Simulation summary

- 4H-SiC, Mn on the Si site, -1 charge state with 4 unpaired electrons, at the Si k site of the 4H polytype: r2SCAN (remark: rough, as its electronic state depends on the k-points) displacement of Mn from the lattice site 0.01 Å